First-principles data

At the r2SCAN+rVV10 level, the reaction HI(g) → I(surface) + 1/2 H2(g) on Cu(110) + 2.8 I/nm² (adsorbed on the bare surface) (cell area 0.72 nm²) (remark: this method missed its lab check) shows a mean ΔE<sub>rxn</sub> from zero up to this coverage of -2.26 eV. At the RPA@PBEsol//r2SCAN+rVV10 level, the reaction 1/2 Cl2(g) → Cl(surface) on Si(111)-Cl surface with 1.7 nm⁻² of additional adsorbed Cl on top of one Cl per top Si atom (cell area 1.15 nm²) (remark: r2SCAN+rVV10 missed its lab check on metals; a rebuilt layer, which a real surface needn't reach) shows a mean ΔE<sub>rxn</sub> from zero up to this coverage of -0.29 eV. According to RPBE//r2SCAN+rVV10, the reaction I(g) → I(surface) on initially bare Al(111), after adsorbing 4.8 I per nm² (0.83 nm² cell) (remark: r2SCAN+rVV10 missed its lab check) has a mean ΔE<sub>rxn</sub> from zero up to this coverage of -1.96 eV.